First-principles data

We ran DFT (PBEsol) on Si7C (P-43m) and found that its volume is 17.2 Å³/atom.
We ran SevenNet-0 (machine-learned potential) on CaZrO₂F₂ (R3m) and found that its volume is 12.8 Å³/atom.